Compound	Space group	Case	Theory	Remark	Result
lanthanum nickel palladium nitride La₄NiPdN₄	No. 65	-	r2SCAN	-	volume per atom 17.5 Å3/atom
WAu₂ intermetallic	No. 191	-	optB86b-vdW	-	mean density of states in a window of roughly ±0.2 eV centred on EF 0.997 states/eV per atom; ⟨vF⟩ 2.816 10⁵ m/s
magnesium technetium fluoride MgTcF₆	No. 148	-	PET-MAD-S 1.6 (machine-learned potential)	-	formation enthalpy -2.73 eV/atom
molybdenum indium carbide Mo₂In₂C	No. 194	-	r2SCAN	-	lattice parameter a 3.156 angstrom; lattice constant c 19.32 angstrom; volumetric mass density 8.644 g/cc; mean nearest-neighbour distance 2.410 angstrom; distance from indium to the closest atom in its first coordination shell 2.822 angstrom; longest center-to-vertex distance in the In coordination polyhedron 3.156 angstrom
PdS2Br6	P-1	at 2 GPa	optB88-vdW	-	calculated smallest valence-to-conduction band gap at the same k-point 0.724 eV
SnZnSSe	No. 186	(0001) in-plane biaxial strain of +1%, no out-of-plane cell relaxation	r2SCAN+rVV10	-	calculated energy band gap 0.94 eV
HfMo5	Cmmm	-	r2SCAN+rVV10	-	mean density of states in a window of roughly ±0.2 eV centred on EF 0.446 states/eV per atom
Ga2AlN3	F222	-	r2SCAN	-	ΔE vs. C2221 order 1.819 meV atom⁻¹
In2AsP	P4/mmm	-	GFN1-xTB (tight binding)	-	volume per atom 19.6 Å3/atom
C₁₀H₁₀I₄N₂Pt	No. 12	-	r2SCAN+D3(BJ)	doubtful	mean high-frequency relative permittivity 4.672; static refractive index n(0) averaged over directions 2.162
SnPbSeTe	No. 25	under biaxial strain of +2.4% in the (001) plane	r2SCAN	-	longest center-to-vertex distance in the Pb coordination polyhedron 3.278 angstrom; ε⊥ (normal to the (001) plane) -1.584 %
LuHI₂	No. 194	-	LDA	-	calculated energy band gap 2.55 eV
SeTe	No. 12	under biaxial strain of +1% in the (001) plane	r2SCAN+D3(BJ)	-	volume per atom 30.5 Å3/atom
cesium sodium titanium chloride Cs₂NaTiCl₆	No. 225	-	LDA	doubtful: the average over energy may be far from the value at the Fermi level itself, and can even change the other way	mean density of states in a window of roughly ±0.2 eV centred on EF 0.759 states/eV per atom
Ag₅Zn₄Al intermetallic	No. 123	-	PBEsol	-	mean density of states in a window of roughly ±0.2 eV centred on EF 0.233 states/eV per atom
CrAl₃ intermetallic	No. 139	-	HISS	not the ground state	net magnetization 0.76 μB/atom
Cd₅OS₄	No. 119	-	MACE-MPA-0 (machine-learned potential)	-	softest optical mode frequency at q = 0 (negative if unstable) 35.38 1/cm
Cu2AsCl	P3m1	at 3 GPa	r2SCAN	-	volume per atom 16.4 Å3/atom
NbS2	R-3m	+3% uniaxial strain along [1-100]	r2SCAN+D3(BJ)	-	volume per atom 20.2 Å3/atom
Ga₂BPAs₂	No. 44	under biaxial strain of +3% in the (001) plane	r2SCAN+D3(BJ)	-	hole conductivity effective mass (directional harmonic mean) 0.183 m_0; total energy per atom referenced to zero strain 16.94 meV atom⁻¹; average in-plane stress (σxx + σyy)/2 (tensile > 0) 4.713 GPa
ScNi₂Pt₂Au intermetallic	No. 44	(001) in-plane biaxial strain of +2.4%, no out-of-plane cell relaxation	PET-MAD-S 1.6 (machine-learned potential)	-	total energy per atom referenced to zero strain 18.93 meV atom⁻¹; average in-plane stress (σxx + σyy)/2 (tensile > 0) 7.911 GPa
lead ruthenium oxide PbRuO₃	No. 11	pressurized to 6 GPa	r2SCANh	-	calculated energy band gap 0.89 eV
Y2ScAlO6	R-3	-	SevenNet-l3i5+D3(BJ) (machine-learned potential)	-	formation enthalpy -3.46 eV/atom
Hf₆RhPb₂ intermetallic	No. 189	-	PBEsol	-	formation enthalpy -0.30 eV/atom